Computed values

initially unpassivated copper (111) surface with hydrogen adsorbed to an areal density of 4.6 atoms/nm², 0.66 nm² surface cell by r2SCAN+rVV10 => mean Bader charge before the modification (surface Cu bonded to 1 H of the added atoms) -0.03 e, mean Bader charge after the modification (surface Cu bonded to 1 H of the added atoms) 0.08 e, mean length of the intact back bonds to Cu before the modification (surface Cu bonded to 1 H of the added atoms) 2.513 Å, mean length of the intact back bonds to Cu after the modification (surface Cu bonded to 1 H of the added atoms) 2.521 Å